rev-vdW-DF2 predicts that SiBr3I on the silicon-terminated (021) surface of C49-phase TiSi2 (lattice parameters a < c < b) has a shortest I-Si distance (adsorbate I, surface Si) of 2.88 Å, a shortest I-Ti distance (adsorbate I, surface Ti) of 2.95 Å, a d_max(Br-Si) within the adsorbate of 2.26 Å and a silicon–iodine bond length in the adsorbate of 2.68 Å.